Simulation summary

Al5P3Se3 (space group Pmm2); HSE; total magnetic moment per atom: 0.00 μB/atom
YAu2Si2 (space group I4/mmm); GGA-PBEsol; total magnetic moment per atom: 0.00 μB/atom
GaZr4N3 (space group P6_3/mmc); r²SCAN; total magnetic moment per atom: 0.00 μB/atom
CaNiSi2 (space group Cmcm); r²SCAN; total magnetic moment per atom: 0.00 μB/atom
LaPtGeSi (space group Cmcm); r²SCAN; total magnetic moment per atom: 0.00 μB/atom
rock-salt tantalum carbide; GGA-PBEsol; total magnetic moment per atom: 0.00 μB/atom
Ca2TiWO6 (space group P2_1/c); r2SCAN+U+rVV10; total magnetic moment per atom: 0.00 μB/atom
Sb5Se8 (space group F-43m); r2SCAN+rVV10; total magnetic moment per atom: 0.00 μB/atom
CaBi2O6 (space group P-31m); r2SCAN+rVV10; total magnetic moment per atom: 0.00 μB/atom
Ca2BN2F (space group Pnma); r²SCAN; total magnetic moment per atom: 0.00 μB/atom
Ni4TiGeO8 (space group Cm); r2SCAN+U; total magnetic moment per atom: 0.29 μB/atom
Ge3TeSe2 (space group P3m1); optB86b-vdW; total magnetic moment per atom: 0.00 μB/atom
La3AgO (space group Cmcm); r2SCAN+rVV10; total magnetic moment per atom: 0.00 μB/atom
YPdGe2 (space group Immm); r²SCAN; total magnetic moment per atom: 0.00 μB/atom
zinc-blende indium bismuthide; r2SCAN+rVV10; total magnetic moment per atom: 0.00 μB/atom
K2CuAs (space group Cmcm); HSE; total magnetic moment per atom: 0.00 μB/atom
Mn2Pd4GaSb (space group P4/mmm); r²SCAN; total magnetic moment per atom: 1.07 μB/atom
NpRh8 (space group I4/mmm); r²SCAN; total magnetic moment per atom: 0.00 μB/atom
α-gallium oxide (space group R-3c); r²SCAN; total magnetic moment per atom: 0.00 μB/atom
Mn2Fe3Ge (space group I4_1/amd); r²SCAN; total magnetic moment per atom: 0.00 μB/atom
Ge2S3 (space group C2/m); r2SCAN+rVV10; total magnetic moment per atom: 0.00 μB/atom
Cu2AlSe3 (space group Cc); HSE; total magnetic moment per atom: 0.03 μB/atom
Sb8Te9 (space group R-3m); r²SCAN; total magnetic moment per atom: 0.00 μB/atom
Li6ZnCl8 (space group Fm-3m); HSE; total magnetic moment per atom: 0.00 μB/atom
Tl3IrCl6 (space group P21/c); r2SCAN+rVV10; total magnetic moment per atom: 0.00 μB/atom
La6Fe9Al4As (space group I4/mcm); r²SCAN (remark: the magnetic order is undecided); total magnetic moment per atom: 0.00 μB/atom
Dy2MnPtO6 (space group P2_1/c); r2SCAN+U (remark: 4f moments left out); total magnetic moment per atom: 0.00 μB/atom
chalcopyrite copper aluminum disulfide; r2SCAN+rVV10; total magnetic moment per atom: 0.00 μB/atom
Tl2TeI6 (space group P21/c); r2SCAN+rVV10; total magnetic moment per atom: 0.00 μB/atom
ScOsB2 (space group Pnma); r²SCAN; total magnetic moment per atom: 0.00 μB/atom
Gd2W2O9 (space group P21/c); r2SCAN+U (remark: the magnetic order is undecided); total magnetic moment per atom: 0.00 μB/atom
NaSr2Au4 (space group R-3m); r²SCAN; total magnetic moment per atom: 0.00 μB/atom